Computed values

compound & case & functional & remark & leading-edge position of the O K-edge XAS at σ_abs = 0.25 Mb [eV] & E_centroid (O K-edge XAS, 528–548 eV) [eV] & energy of the 1st of 4 peaks in the oxygen K-edge X-ray absorption spectrum [eV] & energy of the 2nd of 4 maxima in the oxygen K-edge X-ray absorption spectrum [eV] & O K-edge XAS peak energy E_peak (3rd of 4) [eV] & X-ray absorption peak energy E_p (O K edge, 4th of 4 peaks) [eV] \\
\hline
InGaZnO4 (amorphous) & O atom (neighbours Ga at 1.89 Å (which has 4 O), Zn at 2.04 Å (4 O), In at 2.19 Å (5 O), In at 2.36 Å (6 O)), defect-free, quenched sample 1, 1 eV broadening, energy scale calibrated to ZnO's measured peak & r2SCAN with a full core hole & such values missed their lab check; a learned potential made the glass & 532.11 & 538.32 & 533.9 & 536.5 & 538.4 & 544.6 \\